First-principles data

Calculations on P_S defect in a free-standing 1T-SnS₂ monolayer with DFT-HSE06 (remark: not checked against measurements) yield a formation energy when neutral (from black P and α-S) of 2.35 eV. With rev-vdW-DF2, we obtain for a 4-layer stack of WS2 in AbA BcB CaC AbA stacking (sites lettered from the bottom, anions in capitals) (remark: not checked against measurements) an electrostatic potential offset of layer 2 relative to layer 1 (averaged over each layer's atoms, layers labelled from the bottom) of -52.2 mV, an electrostatic potential offset of layer 3 relative to layer 2 (averaged over each layer's atoms, layers labelled from the bottom) of -61.2 mV and an electrostatic potential offset of layer 4 relative to layer 3 (averaged over each layer's atoms, layers labelled from the bottom) of -68.8 mV. Calculations on amorphous InGaZnO_x (In/Ga/Zn molar ratio 2/2/1) (defect-free, quenched sample 6) with LAK ΔSCF on r2SCAN geometries (remark: such values missed their lab check; a learned potential made the glass) yield a shift of the mean ΔBE (O 1s − In 3d) from its value in crystalline In₂O₃ of 0.14 eV, an average O 1s − Ga 2p core-level binding energy difference minus that of crystalline β-Ga₂O₃ of -0.26 eV and a shift of the mean ΔBE (O 1s − Zn 2p) from its value in crystalline ZnO of -0.35 eV. Calculations on a W substitutional on Ge in rutile GeO₂ (in its lowest form at each charge) with DD-r2SCAN (remark: the supercell may bias an open shell's anisotropy; not checked against measurements) yield a strain derivative of the defect formation energy, dE_f/dε, for biaxial tension in the (001) plane, q = +1, EF at the VBM of -60 meV/% and a ∂E_form/∂ε for [100] uniaxial loading with free lateral relaxation, tensile strain positive, charge +1, Fermi energy at the VBM of -16 meV/%. With DFT-r2SCAN, we obtain for S at the coincidence interface of Cu(111) with Ta-terminated WC-type TaN(0001) (one solute atom per 0.66 nm², matched at 4:3 surface cells, rotated by 30°, TaN strained by -0.6% and -0.6%) (remark: not checked against measurements; an idealized interface, with no sites tried inside the TaN; the host has moments that may be an artifact; the conductor would break within itself first) an E_seg^FS, solute from a bulk substitutional site in Cu to the Cu fracture surface (negative = binding) of -2.22 eV. With r2SCAN + defect scattering theory, we obtain for a Rh antisite on the Si site in Rh₂Si (space group Pnma) (remark: not checked against measurements) an orientationally averaged specific residual resistivity (dilute limit) of 57.2 μΩ cm per at.%, a dilute-limit defect resistivity per at.% for current along a of 60.2 μΩ cm per at.%, a dρ_0,b/dc (c → 0) of 63.3 μΩ cm per at.% and a Δρ0,c per at.% in the dilute limit of 48.0 μΩ cm per at.%. With r2SCAN+rVV10, we obtain for Zr-doped polar orthorhombic (Pca2_1) HfO₂ with Zr on 25% of cation sites, the dopants filling adjacent cation planes normal to the polar phase's c axis in turn (stress-free, Hf24Zr8O64 cell, uniform polarization reversal with oxygen crossing the cation planes, through Pbcm) (remark: not checked against measurements) an energy barrier for polarization reversal of 158.2 meV per formula unit, an energy of the polarization-reversed state with respect to the starting state, for a fixed dopant arrangement of 0.0 meV per formula unit and a half of the polarisation reversal 2P_s along the c-axis of 67.8 μC cm⁻². With r2SCAN+rVV10//rev-vdW-DF2, we obtain for the reaction Ir(Cp)* + O* → Ir* + cyclo[CH(O)CHCHCHCH]* on Ir(111) (remark: the same calculation in rev-vdW-DF2 missed its lab check; the saddle is only one stage's, and another may be higher; a much lower path may exist; DFT didn't follow the whole path) a reaction barrier referenced to the separately adsorbed reactants of 2.56 eV. Calculations on a regular Ge-Ge bond near the interface of nitrided GeO2 on Ge(001) (1.1 Å into the Ge from interface 2, total charge 0, reaction: among the atoms of Ge-Ge + HF, a step that breaks Ge-Ge and F-H and forms Ge-H, Ge-H and Ge-F) with RPBE (remark: one path at one site in one model; a more direct path may be much lower; not checked against measurements) yield a TS energy referenced to the separated reactants, neutral site and gas-phase HF of 2.21 eV. With DFT-r2SCAN, we obtain for Co substituting for Ag at the unstable stacking fault for 1/6[112̄] slip on (111) in Ag (space group Fm3̄m) a local magnetic moment on Co in the site adjacent to the fault plane of 2.01 μ_B and a local magnetic moment on Co in the bulk-like region away from the fault of 2.02 μ_B. With optB88-vdW//r2SCAN+rVV10, we obtain for the reaction N-H* + butanal → N-(butanal·H)* on β-Si₃N₄(0001) with 6.0 OH/nm² and 6.0 NH/nm² (1.50 nm² cell) (remark: not checked against measurements; the slab has a lower form) a ΔE_rxn (separated reactants → adsorbed products, surface annealed) of 0.84 eV. With PBEsol ΔSCF on r2SCAN geometries, we obtain for a Sc substitutional on Ga in InGaZnO₄ (space group P2/m) (Ga and Zn ordered in rows, charge 0, atom: O with 1 Ga at 1.87 Å, 2 Zn at 1.97 to 2.33 Å and 1 Sc at 2.01 Å, 2.0 Å from the defect) (remark: such values missed their lab check) an O 1s BE shift referenced to the same crystallographic site in the pristine host of -0.25 eV and an O 1s binding energy minus its site-averaged value in the defect-free lattice of 0.01 eV. Calculations on the reaction [C3H7O]* + HfCp(NMe2)3 → NMe2* + [C3H7O]Hf(C5H5)(NMe2)2 (HfCp(NMe2)3 = (cyclopentadienyl)tris(dimethylamido)hafnium) at a full inhibitor layer of isopropanol (bound by iPrOH + OH* → C3H7O* + H2O; 5.0 per nm²) on amorphous HfO2 with 6.7 OH per nm² (1.19 nm² cell, gas at 10 Pa) with transition-state theory on optB88-vdW//r2SCAN+rVV10 (remark: not checked against measurements; from a constrained structure, not a true saddle; one patch of a glass that a learned potential made; with estimated vibrations) yield an Arrhenius activation energy of the reaction from the adsorbed state at 250 °C of 4.95 eV, a log10[k(250 °C)/s⁻¹] for the adsorbed precursor state reacting of -39.6 and a log10 γ (γ = reaction probability per collision) at 250 °C of -49.8. With DFT-PBEsol, we obtain for titanium-doped tetragonal-phase HfO₂ (P42/nmc), doping level 12.5% of cation sites (clamped to the polar phase's (111) plane at 0% biaxial strain, in its own lowest orientation, one quasi-random Hf28Ti4O64 cell) (remark: not checked against measurements; the tetragonal cell is distorted, and is tetragonal only on average) an orientationally averaged ε∞ of 5.31. Calculations on zirconium substituted on the hafnium site at the 180° domain wall on (100) in ferroelectric Pca2_1 Hf₀.₅Zr₀.₅O₂ (with the tetragonal pattern kept and the polar layers in register, cations ordered in planes that alternate along c, charge 0, defect at (0, 0, 0) of the non-polar parent's cell, one defect per 51 Å² of wall) with LDA on r2SCAN+rVV10 geometries (remark: not checked against measurements) yield a magnitude of the energy change of the defect from one domain to the other of 0.002 eV. Calculations on the reaction Ta(CH3)3Cl2* → Ta(CH3)2Cl2* + CH3* on Al-terminated Al3Ta(110) with RPBE//rev-vdW-DF2 (remark: an adsorbed state has a lower form, perhaps behind a barrier; DFT didn't follow the whole path; the reactant is unbound in this method, so this means little) yield an activation energy (Ea) relative to the adsorbed reactant state of 0.87 eV. With optB88-vdW//r2SCAN+rVV10, we obtain for isopropanol adsorbed on clean ruthenium (0001) surface (1.01 nm² cell) (remark: not checked against measurements) a molecular adsorption energy, E(surface + molecule) − E(surface) − E(molecule) of -0.94 eV. With r2SCAN+rVV10, we obtain for the reaction Ru(tmm)(CO)3 → Ru(tmm)(CO)2* + CO (Ru(tmm)(CO)3 = tricarbonyl(trimethylenemethane)ruthenium) on a-Ta₂O₅ with an OH site density of 4.7 sites/nm² (1.27 nm² cell) (remark: this method missed its lab check on barriers; one patch of a glass that a learned potential made; the slab has a lower form) an activation energy Ea referenced to the adsorbed state of 1.65 eV and a transition-state level, with the zero of energy at the separated reactants of 0.69 eV. Calculations on aqueous [Ru(NH2OH)2(H2O)4]³⁺ (octahedral, doublet, ligand bound by 1 O on N and 1 amine N, protonated at O on N and amine N; ligand, in any protonation state: hydroxylamine) with ωB97M-V/SMD//B3LYP-D4 with no outer waters yield a HOMO energy of -10.354 eV, a LUMO level (possibly a diffuse orbital) of -1.472 eV, a gas-to-solution transfer energy (continuum solvent model) of -1830.8 kJ mol⁻¹ and an electric dipole moment μ (centre-of-mass origin) of 3.72 D. Calculations on a freestanding anatase-phase (I41/amd) TiO₂ nanosheet with (112) faces and 6 cation layers (with 1 HCl taken up on each face per 29 Å² cell) with r2SCAN+rVV10 (remark: not checked against measurements) yield a surface stress component parallel to the 5.34 Å lattice vector (positive = tensile) of -2.04 N/m, a surface stress σs perpendicular to the 5.34 Å cell vector (negative if compressive) of -0.17 N/m and an absolute shear surface stress along the 5.34 Å lattice vector of 0.53 N/m. Calculations on a Ni-vacancy complex (V_Ta–Ni_Ta) in bcc Ta (in the lowest form on its migration path) with DFT-r2SCAN (remark: the same calculation in PBEsol missed its lab check) yield a lowest principal elastic dipole moment (positive sign: defect expands the lattice) of -20.2 eV, an intermediate eigenvalue of the elastic dipole tensor (positive for lattice expansion) of -20.2 eV and a highest principal component of the elastic dipole tensor, P_max (positive for expansion of the host) of -19.6 eV. Calculations on a C DB with three Si nearest neighbours near the interface of SiO₂/4H-SiC, polar faces (0.9 Å into the 4H-SiC from interface 2, the C face, (000-1), of 4H-SiC against SiO2) with HISS (remark: one site in one model; the same calculation in HSE06 failed its lab check) yield a (0/-1) charge transition level above the VBM of 4H-SiC of 2.30 eV. With r2SCAN+rVV10, we obtain for monolayer PtSe₂ on monolayer ZrS₂ (parallel, AbC AbC → AbC BcA sliding) (sites lettered from the bottom, anions in capitals, strained to a common lattice) (remark: not checked against measurements) a lattice const. of 3.682 angstrom, an equibiaxial strain in the ZrS₂ layer of 0.15 %, an equibiaxial strain in the PtSe₂ layer of -0.14 %, a change in the electrostatic potential discontinuity, top-side minus bottom-side vacuum of 50.7 mV, a switchable 2D polarization (half the absolute change in out-of-plane dipole moment per unit area) of 0.224 pC/m and an interlayer binding energy (in AbC AbC stacking) of 18.28 meV/Å². Calculations on the gas-phase reaction Zr(SiH3)(OMe)3 → Zr(SiH3)(OMe)2 + OMe with ωB97M-V//PBE0-D3(BJ) (remark: not checked against measurements) yield a ΔH_diss(298 K) of the bond of 493.6 kJ mol⁻¹, a Gibbs free energy of reaction at 298 K and 1 bar of 443 kJ mol⁻¹, a Gibbs free energy of reaction at 500 K and 1 bar of 405 kJ mol⁻¹ and a Gibbs free energy of reaction at 700 K and 1 bar of 368 kJ mol⁻¹.